crystal; space group; case; functional; remark; result
the Σ5 (310)[001] symmetric tilt grain boundary in diamond-cubic C; -; -; HSE06; from thin grains and few k-points, so it can be tenths of an eV off; "calculated gap energy Eg 5.27 eV; highest occupied state energy referenced to the bulk valence-band maximum -0.39 eV; lowest unoccupied level measured from the bulk CBM -0.47 eV"
AlN (aluminum nitride); P6₃mc, #186; ordered alloy with silicon at a site fraction x = 1/8 on the aluminum sublattice, wurtzite phase, neutral Al₇SiN₈ cell with P3m1 symmetry, sheared on the (101̄0) plane in the [1̄21̄0] direction, all other stresses relaxed to zero; r2SCAN; on a coarse k-mesh that may miss the band edges; band gap at the r2SCAN peak stress (highest occupied to lowest unoccupied level, zero if the solute adds carriers) 0.00 eV
InP; F-43m; in shear on (110) along [1-10], other stresses relaxed; r2SCAN; on a k-mesh that may miss the band edges; "calculated band gap at 0% shear strain 1.02 eV; calculated band gap at 1.4% shear strain 0.98 eV; calculated band gap at 3.5% shear strain 0.93 eV; calculated band gap at 7% shear strain 0.84 eV; calculated band gap at 10.5% shear strain 0.75 eV; calculated band gap at 14% shear strain 0.66 eV"
hexagonal SiC (silicon carbide); P6₃mc, #186; 4H, (112̄2)[1̄1̄23] shear, all other stress components relaxed; HSE06 on r2SCAN geometries; on a coarse k-mesh that may miss the band edges; bandgap at the r2SCAN peak stress 0.17 eV
Si; Fd-3m; ordered alloy with As on 1 of 16 Si sites, neutral Si15As cell of symmetry F-43m, in shear on (111) along [11-2], other stresses relaxed; r2SCAN; on a k-mesh that may miss the band edges; "calculated HOMO–LUMO gap under 17.5% shear strain (zero if the impurity introduces free carriers) 0.00 eV; calculated HOMO–LUMO gap under 21% shear strain (zero if the impurity introduces free carriers) 0.00 eV; calculated HOMO–LUMO gap under 24.5% shear strain (zero if the impurity introduces free carriers) 0.00 eV; calculated HOMO–LUMO gap under 28% shear strain (zero if the impurity introduces free carriers) 0.00 eV; calculated HOMO–LUMO gap under 31.5% shear strain (zero if the impurity introduces free carriers) 0.00 eV; calculated HOMO–LUMO gap under 35% shear strain (zero if the impurity introduces free carriers) 0.00 eV"
hexagonal GaN (gallium nitride); P6₃mc, #186; WZ phase, relaxed [21̄1̄0] tensile test, constant P = −2 GPa, σ and ε referenced to the hydrostatic state; r2SCAN; on a coarse k-mesh that may miss the band edges; bandgap at the r2SCAN peak stress 0.94 eV
Ge (germanium); Fd3̄m, #227; ordered alloy with tin at a site fraction x = 1/2 on the germanium sublattice, neutral GeSn supercell, space group F4̄3m, uniaxial tension along [111], all other stress components relaxed; r2SCAN; on a k-mesh that may miss the band edges; "calculated band gap at 0% tensile strain (highest occupied to lowest unoccupied level, zero if the solute adds carriers) 0.00 eV; calculated band gap at 1% tensile strain (highest occupied to lowest unoccupied level, zero if the solute adds carriers) 0.00 eV; calculated band gap at 2.5% tensile strain (highest occupied to lowest unoccupied level, zero if the solute adds carriers) 0.00 eV; calculated band gap at 5% tensile strain (highest occupied to lowest unoccupied level, zero if the solute adds carriers) 0.00 eV; calculated band gap at 7.5% tensile strain (highest occupied to lowest unoccupied level, zero if the solute adds carriers) 0.00 eV; calculated band gap at 10% tensile strain (highest occupied to lowest unoccupied level, zero if the solute adds carriers) 0.00 eV"
HfO2; P21/c; baddeleyite structure, axes a < b < c, β = 100°, in shear on (011) along [-100], other stresses relaxed; HSE06 on r2SCAN geometries; on a coarse k-mesh that may miss the band edges; bandgap at the r2SCAN peak stress 5.45 eV
Ga2O3; C2/m; β-gallia-type structure, axes b < c < a, β = 104°, in hydrostatic tension; HSE06 on r2SCAN geometries; "past the first instability in r2SCAN; on a coarse k-mesh that may miss the band edges"; bandgap at the r2SCAN peak stress 2.99 eV
trigonal SiO₂ (silica); P3₁21, #152; low-quartz structure, uniaxial strain ⊥ (0001), laterally clamped; r2SCAN; on a coarse k-mesh that may miss the band edges; bandgap at the r2SCAN peak stress 1.23 eV
GaAs (gallium arsenide); F4̄3m, #216; ordered alloy with boron at a site fraction x = 1/8 on the gallium sublattice, neutral Ga₇BAs₈ supercell, space group F4̄3m, uniaxial tension along [111], all other stress components relaxed; HSE06 on r2SCAN geometries; on a coarse k-mesh that may miss the band edges; band gap at the r2SCAN peak stress (highest occupied to lowest unoccupied level, zero if the solute adds carriers) 0.47 eV
monoclinic ZrO₂ with a (2̄11) twin boundary; -; -; PBEsol; "from thin grains and few k-points, so it can be tenths of an eV off; the two grains' band edges are offset, which narrows the gap; a lower structure may exist"; calculated gap energy Eg 3.47 eV